Simulation summary

| compound | system | theory | remark | result |
|---|---|---|---|---|
| pair of neutral Fe and Pt atoms in vacuum | lowest-energy electronic solution found, vs. two non-interacting atoms | scalar-relativistic LDA | not checked against measurements; lacks spin-orbit coupling, which matters here | energy relative to the separated atoms at R = 1 Å 141.0 eV; energy relative to the separated atoms at R = 1.1 Å 84.00 eV; energy relative to the separated atoms at R = 1.2 Å 49.74 eV; energy relative to the separated atoms at R = 1.3 Å 28.85 eV; energy relative to the separated atoms at R = 1.4 Å 15.92 eV; energy relative to the separated atoms at R = 1.5 Å 7.630 eV |
| gaseous SnMe3(CH2Ph)⁺ | doublet, cation of: (benzyl)trimethyltin | ωB97X-D3(BJ) | - | Hirshfeld charge of the tin atom 0.61 e; least positive q_Hirshfeld on one Me ligand -0.04 e; maximum Hirshfeld charge on a single methyl ligand -0.02 e; Hirshfeld charge on the benzyl ligand 0.49 e; Hirshfeld spin population on the Sn atom 0.11; lowest Hirshfeld spin population among the CH3 ligands 0.01 |
| the gas-phase dissociative electron attachment e⁻ + MoFCl3 → MoCl3 + F⁻ | - | ωB97M-V//ωB97X-D3(BJ) | not checked against measurements | thermodynamic energy threshold E_thr at 0 K 1.24 eV |
| C_1 on Pd(111) | - | DFT (PBEsol) | not checked against measurements | adatom adsorption energy, E_ads = E(slab+atom) − E(slab) − E(atom) -7.680 eV |